Calculated properties

With DFT (r2SCAN), we obtain for ZrCu3Ge2 in C2/m a colour parameter L* of 77, a CIELAB red-green coordinate a* of 0.00, a CIELAB b* of 2 and a chroma (C*ab) of 2. With DFT (r2SCAN), we obtain for CsK2MnH6 in I4/mmm an energy above the hull (EAH) of 45 meV/atom, a cohesive energy of 2.16 eV atom⁻¹ and a calculated density of 2.85 g cm⁻³. With r2SCAN+rVV10, we obtain for In2TaF8 in P-1 an elastic tensor component C11 of 77.4 GPa, an elastic tensor component C12 of 14.7 GPa, an elastic tensor component C13 of 10.1 GPa, an elastic tensor component C22 of 46.0 GPa, an elastic tensor component C23 of 27.0 GPa and an elastic tensor component C33 of 61.0 GPa. Calculations on Cs2VOF4·H2O in C2/c with r2SCAN+U yield an energy separation to the next valence band of the same spin of 0.00 eV and a depth of the opposite-spin valence-band top below the VBM of 2.51 eV. Calculations on AgZn2F6 in C2/m with r2SCAN shifted to the HSE06 gap yield a refractive index n (λ → ∞) of 1.75, a high-frequency dielectric constant of 3.07, a refractive index at a wavelength of 589 nm of 1.95, a birefringence Δn at long wavelengths of 0.163, a birefringence Δn at 589 nm of 0.167 and a photon energy hν at the 1 per micron onset of direct absorption of 2.32 eV. With r2SCAN+rVV10, we obtain for Li2PtBr6 in P-31m a conduction-band density-of-states effective mass of 8.1 m_0, a CB effective density of states at room temperature of 5.8e+20 cm⁻³, an E_CB2 − E_CB1 of 0.01 eV, a hole effective mass of 2.0 m_0, a hole DOS effective mass of 4.4 m_0 and a Nv at room temperature of 2.3e+20 cm⁻³. With DFT (r2SCAN), we obtain for Hf3Se4 in P6_3/m a G of 39.4 GPa, a modulus of elasticity in tension of 99.1 GPa, a Poisson's ratio ν of 0.26, a calculated density of 8.30 g cm⁻³, a modulus of hydrostatic compression of 68.0 GPa and an A^U of 0.44. With DFT (r2SCAN), we obtain for Sc5PSe5 in C2/m (remark: metallic, and in good metals electrons carry most of the heat) a Pugh ratio (K/G) of 1.47, a longitudinal elastic wave velocity (vl) of 5.67 km s⁻¹, a transverse speed of sound of 3.38 km s⁻¹, an average sound velocity of 3.74 km s⁻¹, a Debye temperature of 401 K and a κL,min of 0.89 W m-1 K-1.